Computed values

| Crystal | Space group | Theory | Effective mass of electrons [mₑ] |
|---|---|---|---|
| AgAsO3 | R3m, rhombohedral | r²SCAN | 0.33 |